Crystal	Space group	Case	Theory	Density of states within about 0.4 eV of the Fermi level [states/eV per atom]
PtTi₂	I4/mmm	Co_Pt center, site fraction 1/9	r2SCAN	0.653